Simulation summary

Task: estimate the LDA result for cubic IrNbTa2 (No. 225) (remark: without LO-TO splitting).
Answer: maximum zone-center phonon frequency (no LO-TO splitting) 242 cm^-1

Q: What does HSE06 give for D03 Fe3Ga (Fm-3m) (remark: without LO-TO splitting)?
A: The maximum zone-center phonon frequency (no LO-TO splitting) is 260 cm^-1.

Task: estimate the SG4 result for cubic SnTi3C (No. 221) (remark: without LO-TO splitting).
Answer: maximum zone-center phonon frequency (no LO-TO splitting) 641 cm^-1

Q: What does r²SCAN+D3(BJ) give for monoclinic SnCdK2S4 (No. 5) (remark: without LO-TO splitting)?
A: The maximum zone-center phonon frequency (no LO-TO splitting) is 357 cm^-1.

Q: What does PBEsol give for tetragonal ZnPt5Se (No. 123) (remark: without LO-TO splitting)?
A: The maximum zone-center phonon frequency (no LO-TO splitting) is 196 cm^-1.

Task: estimate the HSE06 result for monoclinic AuSr6N (No. 12) (remark: without LO-TO splitting).
Answer: maximum zone-center phonon frequency (no LO-TO splitting) 262 cm^-1

Q: What does LDA give for trigonal PbInS3 (No. 162) (remark: without LO-TO splitting)?
A: The maximum zone-center phonon frequency (no LO-TO splitting) is 310 cm^-1.

Q: What does r2SCAN give for monoclinic PbZnSr2Te4 (No. 10) (remark: without LO-TO splitting)?
A: The maximum zone-center phonon frequency (no LO-TO splitting) is 146 cm^-1.

Q: What does r2SCAN give for tetragonal ZnNbSc2 (No. 123) (-3.6% biaxial strain parallel to (100), zero out-of-plane strain) (remark: without LO-TO splitting)?
A: The maximum zone-center phonon frequency (no LO-TO splitting) is 258 cm^-1.

Task: estimate the r2SCAN result for rhombohedral In2Mg2O5 (No. 160) (+3% strain along [0001], no Poisson relaxation) (remark: without LO-TO splitting).
Answer: maximum zone-center phonon frequency (no LO-TO splitting) 680 cm^-1

Task: estimate the r2SCAN result for BaCdAl (I4/mmm) (on the lattice of BaMgAl) (remark: without LO-TO splitting).
Answer: maximum zone-center phonon frequency (no LO-TO splitting) 227 cm^-1

Task: estimate the PET-MAD-S 1.6+D3(BJ) (machine-learned potential) result for HgAlSBr (P3m1) (on the lattice of HgAlSCl) (remark: without LO-TO splitting).
Answer: maximum zone-center phonon frequency (no LO-TO splitting) 529 cm^-1